DFT results

r2SCAN+U run on Na2Mn2As2O7(AsO4) (C2) finished: enthalpy of formation = -1.7 eV per atom
r2SCAN+rVV10 run on ThI2F2 (I-42d) finished: enthalpy of formation = -2.8 eV per atom
r²SCAN run on NaPrMn2O6 (Cmmm) finished: enthalpy of formation = -2.4 eV per atom
r2SCAN+U run on SrVF6 (Fm-3m) finished: enthalpy of formation = -3.5 eV per atom
r2SCAN+rVV10 run on TlAlTi2O6 (Cm) finished: enthalpy of formation = -3.0 eV per atom
r2SCAN+D4 run on TiSbI3Br4 (P6_3mc) finished: enthalpy of formation = -0.9 eV per atom
PBE run on Cs2PtBr6 (Fm-3m), NSP calculation finished: enthalpy of formation = -1.1 eV per atom
r²SCAN run on β-BaZn2As2 finished: enthalpy of formation = -0.8 eV per atom
r2SCAN+rVV10 run on K3I5 (P4/mmm) finished: enthalpy of formation = -1.2 eV per atom
r2SCAN+rVV10 run on Ta2CSe2 (R-3m) finished: enthalpy of formation = -0.9 eV per atom
r2SCAN+U run on BeMnAlO4 (P2_1/c) finished: enthalpy of formation = -2.8 eV per atom
PBE run on Ti2Cd (I4/mmm) finished: enthalpy of formation = -0.1 eV per atom
r²SCAN run on L12 LaPb3 finished: enthalpy of formation = -0.5 eV per atom [measured: formation enthalpy = -49.18 kcal/mol, or -0.5332 eV/atom (AuCu3 type, 298 K, DTA)]
r2SCAN+rVV10 run on GdS (Fm-3m) finished: enthalpy of formation = -2.3 eV per atom [measured: formation enthalpy = -440 kJ/mol (298 K, solution calorimetry)]
PBE run on PbCu2O2 (C2/c) finished: enthalpy of formation = -0.7 eV per atom
r²SCAN run on SrMnSbAs (Pnma) finished: enthalpy of formation = -0.9 eV per atom
r²SCAN run on Li2MgS2 (Cm) finished: enthalpy of formation = -1.5 eV per atom
r2SCAN+rVV10 run on TlAgPdBr6 (R3) finished: enthalpy of formation = -0.5 eV per atom
PBE run on HfOF2 (P2_1/c) finished: enthalpy of formation = -3.6 eV per atom
r²SCAN run on AgMgAlF6 (P4/nmm) finished: enthalpy of formation = -3.2 eV per atom
HSE06 run on CaCrO3 (Pnma) finished: enthalpy of formation = -2.4 eV per atom
PBE run on ZnTe (P-1) finished: enthalpy of formation = -0.2 eV per atom [measured: ZnTe (F-43m): formation enthalpy = -119.3 kJ/mol, or -0.6182 eV/atom (298 K)]
r²SCAN run on NbPdP (Pnma) finished: enthalpy of formation = -0.7 eV per atom
r²SCAN run on NaLuO2 (I4_1/amd) finished: enthalpy of formation = -3.0 eV per atom
r²SCAN run on CaAl2Ge2 (P-3m1) finished: enthalpy of formation = -0.5 eV per atom
HSE06 run on Ba2Sr2Ta2O9 (P-3m1) finished: enthalpy of formation = -3.1 eV per atom
r2SCAN+U run on Mn(HPO3)(HPO4) (P1) finished: enthalpy of formation = -1.9 eV per atom
r²SCAN run on NaCuMnTe2 (R3m) finished: enthalpy of formation = -0.6 eV per atom
r²SCAN run on La4Rh3 (I-43d) finished: enthalpy of formation = -0.7 eV per atom
r²SCAN run on Zr4NiGa (I422) finished: enthalpy of formation = -0.4 eV per atom
r2SCAN+rVV10 run on LaBi2O4I (P4/mmm) finished: enthalpy of formation = -2.1 eV per atom
r²SCAN run on Y5Pd4 (Cmcm) finished: enthalpy of formation = -0.8 eV per atom